With PET-OMat-S (machine-learned potential), we obtain for BaSr3Zn2 (P4mm) a G$_{Hill}$ of 11.18 GPa, an aggregate Young's modulus Y (VRH) of 27.11 GPa, a c$_{11}$ of 36.87 GPa, a c$_{12}$ of 6.86 GPa, a c$_{13}$ of 6.54 GPa and a c$_{33}$ of 28.87 GPa.

With SevenNet-0 (machine-learned potential), we obtain for the yttrium indium phosphide Y$_{2}$InP (R$\bar{3}$m, No. 166) a c$_{44}$ of 40.38 GPa, a Poisson's ratio (Hill) of 0.325, an aggregate compressional wave velocity V$_{P}$ of 4.400 km s⁻¹, a polycrystalline shear wave velocity of 2.240 km s⁻¹ and a Debye temperature Θ$_{D}$ from the average sound velocity of 252.0 K.

With DFT (PBEsol), we obtain for the strontium magnesium copper fluoride SrMgCuF$_{8}$ (Cm, No. 8) a calculated E$_{gap}$ of 0.27 eV.

Calculations on Si substituting for Ni in O1-NiO2 (P-3m1) (1 in 9) with PBEsol+DMFT yield a highest long-lived on-site d-electron moment in the paramagnetic (PM) phase of 0.000 μB and a largest unscreened (instantaneous) d-shell local moment of 1.194 μB.

With r²SCAN-L, we obtain for the neutral V$_\text{Li}$ defect (site 2 of 3) in lithium copper oxide Li$_{5}$CuO$_{4}$ (C2/m, No. 12) (40-atom supercell, referenced to the pure elements) (remark: doubtful: it includes the strain energy of another functional's geometry) a formation energy E$_{f}$ of 3.88 eV.

Calculations on the Ge$_\text{Ti}$ defect in B1 TiC (sublattice concentration 1/16) with rev-vdW-DF2 (remark: doubtful: it includes the strain energy of another functional's geometry) yield an energy of substitution of 6.32 eV.

With hybrid DFT (HSE06), we obtain for TaTiW2Mo2 (I4/mmm) a calculated E$_{gap}$ of 0.00 eV.

Calculations on intermetallic NbMo$_{5}$Pt$_{2}$ (P$\bar{4}$m2, No. 115) with DFT (PBEsol) yield a density of states N(E) averaged over approximately E$_{F}$ ± 0.4 eV of 1.048 states/eV per atom.

With TASK, we obtain for the Pb$_\text{Al}$ defect in AlAgGeO$_{4}$ (I$\bar{4}$, No. 82) (sublattice concentration 1/5) a cell spin magnetic moment of 0.989 μB and a maximum local spin moment of 0.186 μB.

Calculations on the lanthanum gallium telluride La$_{2}$GaTe (R$\bar{3}$m, No. 166) with DFT (PBEsol) yield a V/N of 31.3 Å³ per atom.

With DFT-LDA, we obtain for a (001)-oriented surface of nickel phosphide Ni$_{3}$P (Cmcm, No. 63) (13.1 Å thin film) an electron work function of 4.45 eV.

Calculations on the potassium silver cadmium selenide KAgCdSe$_{2}$ (P$\bar{1}$, No. 2) with hybrid DFT (HSE06) yield a lattice parameter a of 5.937 Å, a unit-cell parameter b of 7.150 Å and a length of lattice vector c of 7.383 Å.

Calculations on the magnesium tin zinc oxide MgSnZn$_{2}$O$_{4}$ (Cm, No. 8) with DFT (r2SCAN) yield a conduction-band effective mass of 0.61 m_e.

With revM06, we obtain for V substituting for Zn in ZnTe (F-43m) (6.25% V) (remark: doubtful) a calculated largest gap near E$_{F}$ of 1.849 eV. In the lab, undoped ZnTe (sphalerite, F-43m) shows a band gap of 2.25 eV (at Γ).

With DFT-LDA, we obtain for a (100)-oriented surface of cadmium tin zinc telluride CdSnZn$_{2}$Te$_{4}$ (I$\bar{4}$, No. 82) (16.3 Å thin film) a calculated E$_{gap}$ of 0.78 eV.

Calculations on intermetallic AuAg (P$\bar{3}$m1, No. 164) with DFT (PBEsol) yield a heat of formation of -0.03 eV per atom. In experiments on Ag0.5Au0.5 (alloy, Fm-3m), the formation enthalpy is -0.95 kcal/mol, or -0.0412 eV/atom (solid solution).